First-principles data

Calculations on interstitial H at the coincidence interface of Al3Sc(111) with two sheets of graphene (one solute atom per 0.87 nm², matched at 3:16 surface cells, rotated by 30°, graphene strained by 1.8% and 1.8%) with RPBE+D4 (remark: the same calculation in r2SCAN missed its lab check; an idealized interface, with no sites tried inside the graphene) yield a strengthening/embrittling energy per solute atom in the Rice-Wang model (solute on the cleaved graphene face, embrittling when negative) of 1.98 eV.